Calculations on a near-interfacial As-centered dangling bond (back-bond atoms: 2 Ga) in Al₂O₃-covered, As-terminated GaAs(001) (0.7 Å into the GaAs from interface 1, the upper As-terminated (001) face of GaAs against Al2O3, total charge 0, reaction: among the atoms of As• + HCl, a step that breaks Cl-H and forms As-H and Al-Cl) with r2SCAN (remark: one path at one site in one model; a more direct path may be much lower; not checked against measurements) yield an apparent reaction barrier measured from the isolated neutral dangling bond and gaseous HCl of 0.75 eV.